Calculated properties

crystal; symmetry; case; functional; result
Ga1 Sb3 Se4 Te2; R3m; +1.6% biaxial strain in the (0001) plane, other dimensions held; r2SCAN+rVV10; "mean NN distance 2.824 Å; d_min(Se–first shell) 2.626 Å; maximum distance from Se to its first-shell neighbors 2.811 Å"
zinc-blende boron phosphide; F4̄3m; +1.5% shear strain between [110] and [001]; hybrid DFT (HSE06); "mean NN distance 1.950 Å; d_min(B–first shell) 1.950 Å; maximum distance from B to its first-shell neighbors 1.968 Å"